PtPdTe$_{2}$S$_{2}$ [Pm], +1.6% biaxial strain in the (001) plane, other dimensions held
functional: rev-vdW-DF2
calculated band gap: 0.0 eV